compound; case; functional; frequency of the lowest Γ-point optical mode (negative values denote imaginary frequencies) [cm^-1]; average lattice thermal conductivity at 300 K [W/m·K]; phonon thermal conductivity perpendicular to the c-axis at 300 K [W/m·K]; lattice contribution to the c-axis thermal conductivity at 300 K [W/m·K]; direction-averaged lattice contribution to the thermal conductivity at 300 K with every element isotopically pure [W/m·K]
CdI2-type hafnium disulfide; uniaxial strain ε = -3% along [11-20]; rev-vdW-DF2; 146.3; 13.01; 17.94; 3.133; 13.10